α-gallium nitride, Sn on the Ga site next to Ca on the Ga site, charge +1, spin 1/2, about C1 symmetry, nucleus: Ga with 4 N at 1.92 to 1.99 Å, 1.99 Å from the atom with the most spin by HSE06 (remark: the isotropic part lacks core polarization) → ⁶⁹Ga principal hyperfine coupling constant (smallest in magnitude) -75.9 MHz, intermediate-magnitude principal value of the ⁶⁹Ga hyperfine tensor -79.4 MHz, principal value of A(⁶⁹Ga) with the greatest magnitude -83.9 MHz
monoclinic gallium oxide, Zn on the Ga site next to Zn on the Ga site, charge -1, spin 1/2, on the Ga site with 4 O at a mean 1.84 Å and the Ga site with 4 O at a mean 1.84 Å, about Cs symmetry, nucleus: Ga with 4 O at 1.83 to 1.87 Å, 3.55 Å from the atom with the most spin, mean of 2 alike by HSE06 (remark: the isotropic part lacks core polarization) → ⁶⁹Ga principal hyperfine coupling constant (smallest in magnitude) -2.37 MHz, intermediate-magnitude principal value of the ⁶⁹Ga hyperfine tensor -3.72 MHz, principal value of A(⁶⁹Ga) with the greatest magnitude -3.75 MHz
ZB gallium arsenide, Se on the As site next to N on the As site, charge 0, spin 1/2, about Cs symmetry, nucleus: Ga with 4 As at 2.45 to 2.47 Å, 7.61 Å from the atom with the most spin, mean of 2 alike by HSE06 (remark: this charge is never the stable one; the cell is far too small for this state; rough, as it's sensitive to the k-mesh; the isotropic part lacks core polarization) → ⁶⁹Ga principal hyperfine coupling constant (smallest in magnitude) 146 MHz, intermediate-magnitude principal value of the ⁶⁹Ga hyperfine tensor 148 MHz, principal value of A(⁶⁹Ga) with the greatest magnitude 153 MHz